We ran PBEsol on Ti₃GeO₈ in P3m1 and found that its highest zone-center phonon frequency of the computed cell is 1015 cm^-1.
When NaLi₃AgCl₃Br₂ in Imm2 is calculated with PET-MAD-S 1.6 (machine-learned potential), the highest zone-center phonon frequency of the computed cell is 330.1 cm^-1.
When the hafnium zirconium titanium oxide Hf₆ZrTiO₁₆ in Amm2 is calculated with SevenNet-0 (machine-learned potential), the highest zone-center phonon frequency of the computed cell is 724.8 cm^-1 and the mixing enthalpy with respect to I-42m Hf₃TiO₈ and I-42m Hf₃ZrO₈ is 11.56 meV per atom.
We ran SevenNet-0+D3(BJ) (machine-learned potential) on NbAsO5 in Pnma and found that its highest zone-center phonon frequency of the computed cell is 1021 cm^-1.